First-principles data

According to CAM-B3LYP, Cd₂Sn₂PSb₃ (C2, no. 5) ((001)-plane biaxial strain: -2.4%) has a theoretical VBM–CBM gap of 2.4 eV.
At the r2SCAN meta-GGA level, Fe₃Pt₁₂Al (P4/mmm, no. 123) ((001)-plane biaxial strain: +2.25%) shows a total magnetic moment per atom of 0.3 μB/atom.
At the DFT-LDA level, Sc4Bi3Te (Cmmm) (remark: doubtful: it includes the strain energy of another functional's geometry) shows an E_f of -0.9 eV/atom.
According to PET-OMat-S (machine-learned potential), EuCu₂Si₂ (I4/mmm, no. 139) (pressure: 4 GPa) has an atomic volume of 16 A^3/atom.